W on Y's site in YAG (Y3Al5O12) in Ia-3d was studied in DD-RSH-CAM, where its ε(3+/2+) − Ev equals 2.13 eV, its Ec − ε(3+/2+) equals 6.01 eV, its ε(2+/1+) − Ev equals 3.69 eV, its Ec − ε(2+/1+) equals 4.45 eV, its ε(1+/0) − Ev equals 5.69 eV and its Ec − ε(1+/0) equals 2.46 eV.